DFT results

[r²SCAN ΔSCF on r²SCAN+rVV10 geometries] Ir(111) (clean surface), surface Ir atom (bonded to H and 9 Ir, and to C of the adsorbate; 0.2 Å above the adsorbate-free surface's top heavy atom) beside the adsorbed product of the step Me* → CH2* + H* (earlier: Me is adsorbed alone), surface coverage 0.98 nm⁻² (remark: the product may have lower forms): Ir 4f7/2 binding energy (referenced to the Fermi level, calibrated to one measured line) = 60.61 eV, ΔEB(Ir 4f7/2) relative to the substrate line = -0.20 eV, initial-state term of ΔEB(Ir 4f7/2) relative to the substrate line = -0.36 eV, Ir 4f7/2 final-state shift vs. the substrate line = 0.16 eV